When WReS3Te (P3m1) is calculated with PBE+D3(BJ), the DOS near EF (about ±0.2 eV) is 0.348 states/eV per atom, the Voigt–Reuss–Hill shear modulus is 41.43 GPa, the Hill-averaged Young's modulus is 101.7 GPa, the c11 is 209.6 GPa, the c12 is 38.96 GPa and the c13 is 19.39 GPa.
We ran LDA on SnPb3C2Ge2 (P3m1) and found that its DOS near EF (about ±0.2 eV) is 0.331 states/eV per atom.